First-principles data

Na2MgIn3Te6 (R-3m)
functional: r2SCAN+rVV10
elastic shear modulus: 17 GPa
Young's modulus: 43 GPa

(11-22) YTiTaO6 surface (P3)
functional: r²SCAN
γ_surf: 1.15 J m⁻²

Mg3VS4 (Pm-3m)
functional: HSE06
calculated smallest valence-to-conduction band separation at the same k-point: 3.45 eV

TaFeB3 (Cmcm)
functional: r2SCAN, with independent particles
extinction coefficient κ of the film at a wavelength of 193 nm: 2.03
film n at 193 nm: 2.19
film thickness required to reach an optical density of 3 at 193 nm: 51 nm

ZrTe (P-6m2), (10-10) surface
functional: r²SCAN
γ_surf: 1.29 J m⁻²

Mg3As2 (I41/acd)
functional: r2SCAN+rVV10
elastic shear modulus: 26 GPa
Young's modulus: 67 GPa

Li5Ag4GeSb2 (P3m1)
functional: r²SCAN
V/N: 17.4 Å³/atom

BiGaO3 (Pc)
functional: r²SCAN
static k value: 33.1

MgHgSn2P4 (I-4)
functional: r2SCAN+rVV10
elastic shear modulus: 30 GPa
Young's modulus: 79 GPa

CsLuGeO4 (Pna21)
functional: r2SCANh
calculated smallest valence-to-conduction band separation at the same k-point: 5.08 eV
ρ_calc: 5.11 g/cm³
energy relative to competing phases: 73 meV per atom

Tl2Ta4O11 (C2/c)
functional: Meep, on r2SCAN with the gap of HSE06
efficiency of one zone of a flat lens at a wavelength of 532 nm: 58 %

PbSnS2 (P21/m), temperature: 600, bands: hse06, carriers: electrons, doping: 19
functional: r2SCAN's bands fitted to HSE06's (without spin-orbit coupling)
electronic gap of the bands employed (HSE06 hybrid functional): 1.21 eV